Computed values

According to PBEsol with a finer k-mesh on r2SCAN+rVV10 geometries, a shorted capacitor of polar (Pca21) Hf0.5Zr0.5O2 (001) between Cu(110) electrodes (8 cation planes thick, ordered alloy, fcc Cu strained to fit the film, abrupt single-domain model, polarization counted from cubic fluorite) (remark: the same calculation in HSE06 missed its lab check) has an n-type Schottky barrier with polarisation pointing towards the interface of 1.99 eV.

According to r2SCAN molecular dynamics, the recoil ejection of Al from the surface of initially adsorbate-free Al(110) slab with Cl added at an areal density of 6.7 nm⁻² (out-of-plane outward kick to Al, surface bonds 7 Al-Al and 2 Al-Cl, 2.08 Å below the highest atom, 0.90 nm² cell, T 0 K) (remark: this method missed its lab check on differences between elements' cohesive energies; it passes close to another atom) has a recoil threshold E_th, Al removed as AlCl₂ of 8.01 eV.

At the GGA-PBEsol level, an individual Pt adatom on Cu(110) at +1.5% (tensile) in-plane biaxial strain (remark: the same calculation in r2SCAN+rVV10 missed its lab check on metal adatoms) shows a ΔE_ads from the free atom (negative = exothermic) of -6.038 eV.

At the LAK on r2SCAN geometries level, an O atom (bonded to 1 Ga and 2 Zn; 3.41 Å from the defect) at an O vacancy holding one H (charge +1; as H on metal; the missing O was bonded to 1 Ga and 3 Zn; nearest metals Ga at 1.7 Å, Zn at 2.2 Å, Zn at 2.3 Å, Zn at 2.6 Å and Zn at 3.4 Å) in amorphous Ga-Zn-O with Ga:Zn = 1:2 (remark: such values missed their lab check; a learned potential made the glass) shows a C_Q(¹⁷O) of 4.36 MHz.

At the HSE06 on r2SCAN+rVV10 geometries level, Ru-substituted 2H-MoSe₂ (P63/mmc, 4.17% of Mo replaced, N_Ru = 6.7×10²⁰ cm⁻³) (bulk, neutral dopants in a periodic supercell, pristine r2SCAN+rVV10 lattice constants, C2v site symmetry, SOC neglected) (remark: not checked against measurements; another form is close in energy, and other methods may prefer it; one dopant per cell can't show mixed charge states) shows a ratio of free-carrier concentration in the host bands to dopant concentration of 0.00.

According to harmonic transition-state theory on optB88-vdW//rev-vdW-DF2, MoF₆* → MoF₅* + F* on Mo(321) already carrying 7.2 × 10¹⁴ CO/cm² (surface cell area 1.11 nm²) (remark: the same calculation in rev-vdW-DF2 missed its lab check on clean surfaces' barriers; the layer rearranges into a higher form than its reference, and a lower one may exist; an adsorbed state may be short-lived; may be too fast, as any rise to the separated fragments isn't counted) has a log10 k_f(200 °C) in s⁻¹ of 9.2, a log10 k_f(300 °C) in s⁻¹ of 9.4 and a log10 k_f(400 °C) in s⁻¹ of 9.6.

At the rev-vdW-DF2 level, the elementary step Ni(CH₂CHCH₂)₂* → Ni(CH₂CHCH₂)(CH₂CHCH)* + H* on NiSi(111) (Ni/Si termination, CH₃ precoverage 5.2 nm⁻²) (surface cell area 1.16 nm²) (remark: the surface itself rearranges; the layer rearranges into a higher form than its reference, and a lower one may exist) shows a C-H bond length in the transition state (breaking bond) of 1.38 Å, a TS imaginary mode frequency with a frozen slab (absolute value) of 1064 cm⁻¹, a Bader charge on the adsorbate in the transition state (net) of -1.88 e and a zero-point vibrational energy correction to the forward reaction barrier of -0.13 eV.

At the HSE06+D3(BJ)//r2SCAN+rVV10 level, a 6-atom Ni cluster on monolayer 1T-PtSe2 (unreacted with the surface) (remark: the same calculation in r2SCAN+rVV10 missed its lab check; a larger cell may hold a lower, longer shape; rests on an intact structure that is metastable against reacting with the surface; the program warned about an electronic state; the flat form isn't level) shows an energy change on going from the flat-lying to the heaped or upright form of -0.32 eV.

According to r2SCAN+rVV10, the reaction Zn-O + H2 → Zn-H + H-O of one molecule with one Zn-O bond in non-crystalline Zn₂SiO₄ (at one 3.36 Å bond picked for a low transition state, with the attacked Zn bonded to 3 O, and the leaving O to 1 Si and 2 Zn at angles of 65°, 113° and 139° to the bond, in the product) (remark: a learned potential made the glass; other bonds change too; reducing the cations instead may be far more favourable; the attacked bond doesn't fully break) has a net Bader charge of the zinc atom under attack of 1.22 e, a Bader charge of the leaving oxygen of -1.49 e, a Bader charge of the molecule's attacking hydrogen of -0.40 e and an AIM charge on the hydrogen atom being transferred of 0.69 e.

According to r2SCAN-D4//ωB97X-D3(BJ), the gas-phase dissociative ionization e⁻ + SbMe2(SMe) → SbMe2 + SMe⁺ (rearranged) + 2 e⁻ (remark: not checked against measurements) has a thermodynamic energy threshold E_thr at 0 K of 10.44 eV.

At the PBE0-D3(BJ)//ωB97X-D3(BJ) level, the gas-phase abstraction Ru(Me-amd)2(CO)2 + CH3 → Ru(CH3NC(CH2)NCH3)(Me-amd)(CO)2 + CH4 (Me-amd: N,N'-dimethylacetamidinate) (remark: the same calculation in ωB97M-V missed its lab check on activation energies) shows an enthalpic barrier at 298 K from infinitely separated reactants along the doublet reaction path of 26.4 kJ/mol.

At the DD-PBE0 on HSE06 geometries level, the Li-H pair (Li_Ga–Hᵢ) in wurtzite GaN (charge +1, spin 1, about Cs symmetry, nucleus: H with 1 N at 1.02 Å, part of the defect, 2.79 Å from the atom with the most spin) shows an isotropic ¹H HFCC a_iso of 0.59 MHz, a ¹H dipolar hyperfine coupling T (A∥ = a_iso + 2T) of 1.40 MHz and a net spin within the atom's Voronoi cell of 0.005 electrons.